{"compound": "Hf₂ZrN₂ (112̄0) surface", "space_group": "R3m", "system": "8.0 Å thick", "method": "HSE12s", "calculated band gap [eV]": 0.00}
{"compound": "Ti₃W", "space_group": "Cmcm", "method": "GGA-PBEsol", "calculated band gap [eV]": 0.00}
{"compound": "Li₇Mn₅O₁₂", "space_group": "P2/m", "system": "Ru(Mn) center (site 1 of 3), 1 in every 10 substituted", "method": "GGA-PBEsol", "density of states within about 0.4 eV of the Fermi level [states/eV per atom]": 0.286, "spin polarisation near the Fermi level [%]": -90.54, "net spin moment of the cell [μB]": 23, "largest spin moment on one atom [μB]": 2.270}
{"compound": "CoPtNi₃", "space_group": "R3m", "method": "PET-OMat-S (machine-learned potential)", "volume [Å³/atom]": 12.1}
{"compound": "Ba₂SiSe₄", "space_group": "Ama2", "system": "V(Ba)× center (8-fold site), 28-atom simulation cell", "method": "r²SCAN", "remark": "doubtful: a label or description may not fit the structure that was computed", "mean outward shift of the defect site's first shell of neighbours [Å]": -0.045, "largest shift of a host atom [Å]": 0.498}
{"compound": "Co₂Zr₃Si₄", "space_group": "C2/m", "method": "HSE", "density of states within about 0.4 eV of the Fermi level [states/eV per atom]": 0.408}
{"compound": "FeCo₃Ni₂", "space_group": "P1̄", "method": "GGA-PBEsol", "volume [Å³/atom]": 10.5}
{"compound": "RaCd₂P₂ (112̄0) surface", "space_group": "P3̄m1", "system": "11.0 Å thick", "method": "HSE", "mean distance to the nearest neighbour [Å]": 2.754, "distance between the film's outermost nuclei [Å]": 9.139, "shortest distance between two atoms [Å]": 2.588}
{"compound": "CaAu2In", "space_group": "Fm-3m", "system": "Hg substituting for Au, 1 in 16", "method": "r²SCAN", "substitution energy [eV]": 0.39}
{"compound": "In₄GeS₃ (100) surface", "space_group": "Pmmn", "system": "8.3 Å thick", "method": "r²SCAN", "mean distance to the nearest neighbour [Å]": 2.607, "distance between the film's outermost nuclei [Å]": 6.032, "shortest distance between two atoms [Å]": 2.524}
{"compound": "Mg₅ZnGa₆", "space_group": "Immm", "method": "r²SCAN", "volume [Å³/atom]": 18.0}
{"compound": "Cd₃Hg₂S₂Te₃ (112̄0) surface", "space_group": "R3m", "system": "4.4 Å thick", "method": "GGA-PBEsol", "surface energy [J/m2]": 0.18}
{"compound": "FeCo₄", "space_group": "P3̄m1", "system": "Ru(Fe) center, 25% Ru substitution", "method": "GGA-PBEsol", "remark": "doubtful: the cells may be in different spin or electronic states, so their differences needn't come from the stated change", "density of states within about 0.4 eV of the Fermi level [states/eV per atom]": 1.241, "spin polarisation near the Fermi level [%]": -18.39, "net spin moment of the cell [μB]": 28.21, "largest spin moment on one atom [μB]": 2.278}
{"compound": "L12 FePd₃", "system": "Sb(Fe) center, 11.1% Sb substitution", "method": "PBEsol+DMFT", "largest lasting moment of a d shell in the paramagnet [μB]": 3.029, "largest instantaneous moment of a d shell [μB]": 3.133}
{"compound": "MgSn₃O₄", "space_group": "I4mm", "system": "isolated sheet, 1L", "method": "DFT-LDA", "remark": "doubtful", "electron affinity [eV]": 2.72}
{"compound": "IrCo₂Ga (110) surface", "space_group": "F4̄3m", "system": "8.2 Å thick", "method": "r²SCAN+rVV10", "density of states within about 0.2 eV of the Fermi level [states/eV per atom]": 0.555, "spin polarisation near the Fermi level [%]": -35.44, "largest spin moment on one atom [μB]": 2.279}
{"compound": "TiRu₃Al₂", "space_group": "P3̄m1", "method": "PET-OMat-S (machine-learned potential)", "volume [Å³/atom]": 13.9}
{"compound": "Mg₄Zr₄Pd₃Pt₅", "space_group": "Cm", "method": "HSE", "calculated band gap [eV]": 0.00}
{"compound": "Fe₅Pt₃", "space_group": "Cmmm", "method": "r²SCAN", "lattice constant a [Å]": 7.390, "lattice constant b [Å]": 7.613, "lattice constant c [Å]": 3.859}
{"compound": "La2Pd6Zn", "space_group": "P-3m1", "system": "(0001) surface, 11.7 Å film", "method": "PET-OMAD-S (machine-learned potential)", "surface energy [J/m2]": 0.87}
{"compound": "In₂Ta₂CO₇", "space_group": "P1", "system": "pair arrangement: intermediate", "method": "CHGNet 0.3.0+D3(BJ) (machine-learned potential)", "interaction energy of the pair (negative for attraction) [eV]": 0.068}
{"compound": "Tl₂HgGeTe₄ (100) surface", "space_group": "I4̄2m", "system": "12.5 Å thick", "method": "HSE", "remark": "doubtful: it includes the strain energy of another functional's geometry", "surface energy [J/m2]": 0.12}
{"compound": "Ca4AuAg2In", "space_group": "R-3m", "system": "La substituting for Ca (14-fold site), 1 in 16", "method": "r²SCAN", "lattice constant a [Å]": 5.247, "lattice constant c [Å]": 25.71, "mean distance from the doped site to its 14 nearest neighbours [Å]": 3.438, "change in volume per atom [%]": 0.883}
{"compound": "MgBe₂P₂ (112̄0) surface", "space_group": "P3̄m1", "system": "7.3 Å thick", "method": "HSE", "mean distance to the nearest neighbour [Å]": 2.225, "distance between the film's outermost nuclei [Å]": 5.673, "shortest distance between two atoms [Å]": 2.108}